Compound & Case & Method & Result \\
\hline
[Zr(NO$_2$)(OH)$_3$(H$_2$O)$_2$]⁰(aq) & distorted octahedral, singlet, ligand bound by 1 O; ligand, in any protonation state: nitrite & ωB97M-V/SMD//B3LYP-D4 with no outer waters & Zr-O(ligand) bond order (Wiberg) 0.36; WBI_min(Zr–OH) 0.86; maximum Zr–OH Wiberg bond index 0.90; minimum Zr–water Wiberg bond order 0.28; max Wiberg BO for Zr–aqua bonds 0.33 \\
aqueous species Zr(H$_3$SiO$_4$)(OH)(H$_2$O)$_6$²⁺ & dodecahedral, singlet, ligand bound by 1 O, protonated at O ×3; ligand, in any protonation state: silicate & ωB97M-V/SMD//B3LYP-D4 with no outer waters & Zr-O(ligand) bond order (Wiberg) 0.79; zirconium–hydroxo Wiberg bond order (WBO) 0.90; minimum Zr–water Wiberg bond order 0.29; max Wiberg BO for Zr–aqua bonds 0.34 \\